Simulation summary

With r2SCAN on HSE06 geometries, we obtain for the point defect Irᵢ in α-quartz SiO₂ (charge +1, spin 1, about C2 symmetry, nucleus: O with 2 Si at 1.62 to 1.64 Å, 2.58 Å from the atom with the most spin, mean of 2 alike) an electric quadrupole interaction constant eQV_zz/h of O-17 of -5.11 MHz and an atomic spin population (Voronoi partitioning) of 0.061 electrons. With r2SCAN on HSE06 geometries, we obtain for the point defect Ge_Ti in anatase (TiO₂) (charge +1, spin 1/2, about Cs symmetry, nucleus: O with 3 Ti at 1.92 to 2.00 Å, 2.72 Å from the atom with the most spin, mean of 2 alike) an electric quadrupole interaction constant eQV_zz/h of O-17 of -1.00 MHz and an atomic spin population (Voronoi partitioning) of 0.049 electrons. With r2SCAN on HSE06 geometries, we obtain for the point defect Pt_Zn in ZnO (charge +2, spin 1, about C3v symmetry, nucleus: O with 1 Pt at 2.03 Å and 3 Zn at 2.05 Å, 2.03 Å from the atom with the most spin) (remark: the ground state is unsure) an electric quadrupole interaction constant eQV_zz/h of O-17 of -5.56 MHz and an atomic spin population (Voronoi partitioning) of 0.021 electrons. Calculations on the point defect Ni_Hf in monoclinic HfO₂ (space group P2₁/c) (charge -1, spin 1/2, about C1 symmetry, nucleus: O with 1 Ni at 2.02 Å and 3 Hf at 2.16 to 2.26 Å, 2.02 Å from the atom with the most spin) with r2SCAN on HSE06 geometries (remark: the ground state is unsure) yield an electric quadrupole interaction constant eQV_zz/h of O-17 of -3.93 MHz and an atomic spin population (Voronoi partitioning) of -0.033 electrons. Calculations on interstitial C in monoclinic ZrO2 (space group P21/c) (charge +1, spin 1/2, about C1 symmetry, nucleus: O with 3 Zr at 2.02 to 2.13 Å, 2.56 Å from the atom with the most spin) with r2SCAN on HSE06 geometries (remark: this charge is never the stable one; the sign means little, as η is near 1) yield an electric quadrupole interaction constant eQV_zz/h of O-17 of -0.74 MHz. With HSE06, we obtain for the point defect Cu_In in bixbyite In₂O₃ (space group Ia3̄) (charge -1, spin 1/2, on the In site with 6 O at a mean 2.19 Å, about C2 symmetry, nucleus: O with 3 In at 2.07 to 2.14 Å, 2.43 Å from the atom with the most spin, mean of 2 alike) (remark: the sign means little, as η is near 1) an electric quadrupole interaction constant eQV_zz/h of O-17 of 2.58 MHz and an electric field gradient asymmetry parameter of 0.90. Calculations on C on O's site in HfZrO4 (space group Pc) (polar orthorhombic phase, Hf and Zr in alternate (001) planes, charge +1, spin 1/2, on the O site with 2 Hf and 2 Zr at a mean 2.19 Å, about C1 symmetry, nucleus: O with 2 Hf at 2.13 to 2.23 Å and 2 Zr at 2.15 to 2.24 Å, 2.79 Å from the atom with the most spin) with r2SCAN on HSE06 geometries (remark: this charge is never the stable one) yield an electric quadrupole interaction constant eQV_zz/h of O-17 of -1.14 MHz and an atomic spin population (Voronoi partitioning) of 0.019 electrons. With r2SCAN on HSE06 geometries, we obtain for the Hᵢ–Oᵢ complex in α-Al₂O₃ (charge 0, spin 1/2, about C1 symmetry, nucleus: O with 4 Al at 1.84 to 2.00 Å, 2.18 Å from the atom with the most spin) (remark: this charge is never the stable one) an electric quadrupole interaction constant eQV_zz/h of O-17 of 1.84 MHz and an atomic spin population (Voronoi partitioning) of 0.049 electrons. With r2SCAN on HSE06 geometries, we obtain for the point defect V_Ti in tetragonal TiSrO₃ (charge -1, spin 1/2, about C1 symmetry, nucleus: O with 2 Ti at 1.86 to 2.06 Å and 3 Sr at 2.70 to 2.84 Å, 2.9 Å from the atom with the most spin) (remark: this charge is never the stable one; the state is in doubt; some of the distortion may be the host's own) an electric quadrupole interaction constant eQV_zz/h of O-17 of 1.06 MHz and an atomic spin population (Voronoi partitioning) of 0.023 electrons. Calculations on the O_N–V_N complex in β-Si₃N₄ (charge -1, spin 1/2, on the N site with 3 Si at a mean 1.73 Å and the N site with 3 Si at a mean 1.74 Å, about Cs symmetry, nucleus: O with 2 Si at 1.64 to 1.65 Å, part of the defect, 2.77 Å from the atom with the most spin) with r2SCAN on HSE06 geometries yield an electric quadrupole interaction constant eQV_zz/h of O-17 of -5.27 MHz and an atomic spin population (Voronoi partitioning) of 0.027 electrons. Calculations on the W_In–V_In complex in ZnGaInO₄ (space group P2/m) (Ga and Zn ordered in rows, charge +2, spin 1, on the In site with 6 O at a mean 2.19 Å and the In site with 6 O at a mean 2.19 Å, about C2 symmetry, nucleus: O with 1 Zn at 2.04 Å and 2 In at 2.20 to 2.22 Å, with the most spin, mean of 2 alike) with r2SCAN on HSE06 geometries yield an electric quadrupole interaction constant eQV_zz/h of O-17 of -11.4 MHz and an atomic spin population (Voronoi partitioning) of 0.742 electrons. Calculations on the V_O–V_O complex in zircon-type HfSiO₄ (charge -1, spin 1/2, about C1 symmetry, nucleus: O with 1 Si at 1.70 Å and 2 Hf at 2.09 to 2.22 Å, 4.15 Å from the atom with the most spin) with r2SCAN on HSE06 geometries (remark: this charge is never the stable one) yield an electric quadrupole interaction constant eQV_zz/h of O-17 of -2.88 MHz and an atomic spin population (Voronoi partitioning) of 0.013 electrons.